Calculated properties

orthorhombic Ge<sub>4</sub>Se<sub>3</sub>S (space group Pmn2<sub>1</sub>) was studied in G0W0@r2SCAN, where its G₀W₀ valence-band complexity factor equals 3.2, its m<sub>h</sub>* (G0W0, lightest direction) equals 0.21 m_e, its maximum directional hole effective mass (G₀W₀) equals 1.52 m_e, its assured p-type complexity factor calculated with G0W0 equals 3.2 and its assured hole DOS mass m<sub>dh</sub> from single-shot GW equals 0.86 m_e. tetragonal Ga<sub>3</sub>AlP<sub>4</sub> (space group I-42m) was studied in G0W0@r2SCAN, where its G₀W₀ valence-band complexity factor equals 2.3, its m<sub>h</sub>* (G0W0, lightest direction) equals 0.55 m_e, its maximum directional hole effective mass (G₀W₀) equals 0.57 m_e, its assured p-type complexity factor calculated with G0W0 equals 2.3 and its assured hole DOS mass m<sub>dh</sub> from single-shot GW equals 0.97 m_e. tetragonal Ag<sub>2</sub>ZnSnS<sub>4</sub> (space group I-42m) was studied in G0W0@r2SCAN, where its G₀W₀ valence-band complexity factor equals 1.9, its m<sub>h</sub>* (G0W0, lightest direction) equals 0.75 m_e, its maximum directional hole effective mass (G₀W₀) equals 0.89 m_e, its assured p-type complexity factor calculated with G0W0 equals 1.9 and its assured hole DOS mass m<sub>dh</sub> from single-shot GW equals 1.30 m_e. tetragonal GeSi<sub>3</sub> (space group P-4m2) was studied in G0W0@r2SCAN, where its G₀W₀ valence-band complexity factor equals 1.7, its m<sub>h</sub>* (G0W0, lightest direction) equals 0.36 m_e, its maximum directional hole effective mass (G₀W₀) equals 0.40 m_e, its assured p-type complexity factor calculated with G0W0 equals 1.7 and its assured hole DOS mass m<sub>dh</sub> from single-shot GW equals 0.54 m_e. SrCaPb (space group Pnma) was studied in G0W0@r2SCAN, where its G₀W₀ valence-band complexity factor equals 1.6, its m<sub>h</sub>* (G0W0, lightest direction) equals 0.14 m_e, its maximum directional hole effective mass (G₀W₀) equals 1.71 m_e, its assured p-type complexity factor calculated with G0W0 equals 1.6 and its assured hole DOS mass m<sub>dh</sub> from single-shot GW equals 0.47 m_e. In3GaN4 (space group Cm) was studied in G0W0@r2SCAN, where its G₀W₀ valence-band complexity factor equals 1.4, its m<sub>h</sub>* (G0W0, lightest direction) equals 0.58 m_e, its maximum directional hole effective mass (G₀W₀) equals 2.06 m_e, its assured p-type complexity factor calculated with G0W0 equals 1.4 and its assured hole DOS mass m<sub>dh</sub> from single-shot GW equals 1.34 m_e. Within G0W0@r2SCAN, Al2GeSe (space group P-4m2) is found to have a G₀W₀ valence-band complexity factor of 1.8, a m<sub>h</sub>* (G0W0, lightest direction) of 0.36 m_e, a maximum directional hole effective mass (G₀W₀) of 0.99 m_e, an assured p-type complexity factor calculated with G0W0 of 1.3 and an assured hole DOS mass m<sub>dh</sub> from single-shot GW of 0.58 m_e. hexagonal CaIn<sub>2</sub>P<sub>2</sub> (space group P6<sub>3</sub>/mmc) was studied in G0W0@r2SCAN, where its G₀W₀ valence-band complexity factor equals 2.6, its m<sub>h</sub>* (G0W0, lightest direction) equals 0.10 m_e, its maximum directional hole effective mass (G₀W₀) equals 0.94 m_e, its assured p-type complexity factor calculated with G0W0 equals 2.6 and its assured hole DOS mass m<sub>dh</sub> from single-shot GW equals 0.46 m_e. Within G0W0@r2SCAN, monoclinic CaSbO<sub>2</sub>Cl (space group P2<sub>1</sub>/m) is found to have a G₀W₀ valence-band complexity factor of 1.8, a m<sub>h</sub>* (G0W0, lightest direction) of 1.03 m_e, a maximum directional hole effective mass (G₀W₀) of 2.54 m_e, an assured p-type complexity factor calculated with G0W0 of 1.8 and an assured hole DOS mass m<sub>dh</sub> from single-shot GW of 2.12 m_e. orthorhombic HfO<sub>2</sub> (space group Pca2<sub>1</sub>) was studied in G0W0@r2SCAN, where its G₀W₀ valence-band complexity factor equals 1.4, its m<sub>h</sub>* (G0W0, lightest direction) equals 1.13 m_e, its maximum directional hole effective mass (G₀W₀) equals 6.79 m_e, its assured p-type complexity factor calculated with G0W0 equals 1.4 and its assured hole DOS mass m<sub>dh</sub> from single-shot GW equals 2.66 m_e. Within G0W0@r2SCAN, chalcopyrite LiInTe<sub>2</sub> (space group I-42d) is found to have a G₀W₀ valence-band complexity factor of 0.9, a m<sub>h</sub>* (G0W0, lightest direction) of 0.55 m_e, a maximum directional hole effective mass (G₀W₀) of 0.66 m_e, an assured p-type complexity factor calculated with G0W0 of 0.9 and an assured hole DOS mass m<sub>dh</sub> from single-shot GW of 0.59 m_e. Within G0W0@r2SCAN, monoclinic Ca<sub>4</sub>BiI<sub>5</sub> (space group C2/m) is found to have a G₀W₀ valence-band complexity factor of 2.5, a m<sub>h</sub>* (G0W0, lightest direction) of 0.26 m_e, a maximum directional hole effective mass (G₀W₀) of 6.32 m_e, an assured p-type complexity factor calculated with G0W0 of 2.5 and an assured hole DOS mass m<sub>dh</sub> from single-shot GW of 1.22 m_e.